Simulation summary

When Fe_5 on single-layer MoSe2 (lowest form found, unreacted with the surface) is calculated with rev-vdW-DF2 (remark: the same calculation in r2SCAN+rVV10 missed its lab check; rests on an intact structure that is metastable against reacting with the surface; a cluster changed between flat and heaped in this method; the flat form isn't level), the energy to detach one atom as an isolated adatom is 1.34 eV and the energy to split into adsorbed clusters of 3 and 2 atoms is 2.61 eV.
When a Be-for-Ga substitution in CuAu-I ordered InGaAs2 (In and Ga in alternate (001) planes (the real alloy is mostly random), charge -1, D2d symmetry, local vibrational mode: the 2nd highest of 2) is calculated with r²SCAN, the harmonic wavenumber is 423 cm-1 and the harmonic wavenumber (64-site cell, one k-point) is 423 cm-1.
We ran r²SCAN on a defect pair of a Ca-for-Ga substitution and a P-for-N substitution in wurtzite GaN (P6_3mc, No. 186) (net spin 1 μB at charge +2 and 0 μB at charge +1, in a metastable form at charge +1) (remark: it has rearranged away from the named sites; one charge is never the lowest (negative U)) and found that its mass-weighted displacement ΔQ between the charge states (+2/+1) is 2.54 amu^½ Å and its largest displacement of an atom between the charge states (+2/+1) is 0.17 Å.
When the transition state of the gas-phase ligand exchange MoCp2Cl2 + AlCl3 → MoCpCl3 + AlCpCl2 (singlet path, step 2 of 2) is calculated with ωB97X-D3(BJ) (remark: spin-contaminated), the Al-C distance (bond that the reaction forms) is 1.98 Å and the Al-C Mayer bond order (bond that the reaction forms) is 1.12.